{"formula": "wz-GaN with Sc on 41.7% of all cation sites, ordered into alternate cation layers along c", "case": "Ga₂₈Sc₂₀N₄₈ supercell, cell relaxed to zero stress, no domain walls", "xc": "HSE06 hybrid DFT", "remark": "not checked against measurements", "C11 [GPa]": 282, "C12 [GPa]": 126, "C13 [GPa]": 119, "C33 [GPa]": 237, "C44 [GPa]": 66}
{"formula": "ZnS", "sg": "F-43m", "case": "antiphase boundary on (110), after sliding sideways from the ideal structure, with 2×10²⁰ free holes per cm³", "xc": "LDA on r²SCAN geometries", "remark": "not checked against measurements", "planar fault energy [mJ/m²]": 2304}
{"formula": "SiClI3 adsorbed on Ni/Si-terminated NiSi(111)", "xc": "rev-vdW-DF2", "remark": "this method missed its lab check on binding energies", "G_ads (harmonic), 10 Pa, 200 °C [eV]": 0.59, "G_ads (harmonic), 10 Pa, 300 °C [eV]": 0.86, "G_ads (harmonic), 10 Pa, 400 °C [eV]": 1.13}
{"formula": "MoF₆(ads) → MoF₅(ads) + F(ads) on Mo(110) at a NH precoverage of 10.7 nm⁻²", "case": "periodic surface cell of 1.12 square nanometres", "xc": "harmonic transition-state theory on rev-vdW-DF2", "remark": "this method missed its lab check on clean surfaces' barriers; any barrier to entering the layer is left out; DFT didn't follow the whole path; may be too fast, as any rise to the separated fragments isn't counted", "decadic logarithm of the reactive sticking coefficient at 300 °C in the absence of blocking by the layer": 0.0}